{"formula": "BaCdO₂", "sg": "P3₁21", "xc": "MACE-MPA-0 (machine-learned potential)", "lowest zone-centre optic mode frequency (negative when imaginary) [cm⁻¹]": 19.47}
{"formula": "Pd₂Tl₃", "sg": "P3̄m1", "case": "(101̄0) in-plane biaxial strain of -2.4%", "xc": "DFT-PBEsol", "lowest zone-centre optic mode frequency (negative when imaginary) [cm⁻¹]": 54.08}
{"formula": "delafossite CuO₂Y", "sg": "R3̄m", "case": "under uniaxial strain of -2% in the [112̄0] direction", "xc": "DFT-r2SCAN", "lowest zone-centre optic mode frequency (negative when imaginary) [cm⁻¹]": 126.6, "one-third of the trace of the high-frequency dielectric tensor": 4.651, "mean long-wavelength refractive index": 2.157}
{"formula": "Nb₂W₃Zr", "sg": "P4/mmm", "xc": "HISS", "lowest zone-centre optic mode frequency (negative when imaginary) [cm⁻¹]": 48.55}
{"formula": "Ti4S5", "sg": "I4/m", "xc": "MACE-MPA-0 (machine-learned potential)", "lowest zone-centre optic mode frequency (negative when imaginary) [cm⁻¹]": -51.94}
{"formula": "Be₂CdMgSe₄", "sg": "I4̄", "xc": "DFT-HSE06", "lowest zone-centre optic mode frequency (negative when imaginary) [cm⁻¹]": 77.97}
{"formula": "2H-tungsten disulfide", "case": "strained +2.25% in shear between [112̄0] and [0001]", "xc": "rVV10", "lowest zone-centre optic mode frequency (negative when imaginary) [cm⁻¹]": 22.83}
{"formula": "OsGaTl", "sg": "I4mm", "xc": "DFT-PBEsol", "lowest zone-centre optic mode frequency (negative when imaginary) [cm⁻¹]": 65.12}
{"formula": "InNb₅", "sg": "P4/mmm", "case": "(001) biaxial strain, ε∥ = +3.6%, ε⊥ = 0", "xc": "DFT-r2SCAN", "lowest zone-centre optic mode frequency (negative when imaginary) [cm⁻¹]": 82.25}
{"formula": "Ti3Ga", "sg": "Pm-3n", "xc": "DFT-PBEsol", "lowest zone-centre optic mode frequency (negative when imaginary) [cm⁻¹]": 140.9}
{"formula": "InGaAs2", "sg": "Cm", "xc": "SG4", "lowest zone-centre optic mode frequency (negative when imaginary) [cm⁻¹]": 36.84}
{"formula": "Ag₂AuNb", "sg": "I4/mmm", "xc": "MACE-MPA-0 (machine-learned potential)", "remark": "doubtful: it relaxed to a cell whose proportions differ from the given one's by over 8%", "lowest zone-centre optic mode frequency (negative when imaginary) [cm⁻¹]": 103.0}